Task: estimate the rVV10 result for rhombohedral Nb₃MoS₈ (R3m, #160) ((0001) biaxial strain, ε = +3%).
Answer: lattice constant a 6.881 Å, lattice constant c 17.91 Å, density 4.280 g/cm³, mean distance to the nearest neighbour 2.493 Å, shortest distance from Nb to its first shell of neighbours 2.504 Å and longest distance from Nb to its first shell of neighbours 2.528 Å

Q: What does r2SCAN+rVV10 give for monoclinic SnGe₃SeTe₃ (Pm, #6) ((001) biaxial strain, ε = -1%)?
A: The lattice constant a is 4.687 Å, the lattice constant b is 4.069 Å, the lattice constant c is 11.67 Å, the density is 5.954 g/cm³, the mean distance to the nearest neighbour is 2.696 Å and the shortest distance from Ge to its first shell of neighbours is 2.518 Å.

Q: What does PBEsol give for triclinic InSb₂Se (P1̄, #2)?
A: The lattice constant a is 4.124 Å, the lattice constant c is 8.842 Å, the density is 5.803 g/cm³ and the mean distance to the nearest neighbour is 2.756 Å.

Task: estimate the r2SCAN result for cubic Ni₂In (Fd3̄m, #227).
Answer: lattice constant a 6.879 Å, density 9.475 g/cm³ and mean distance to the nearest neighbour 2.572 Å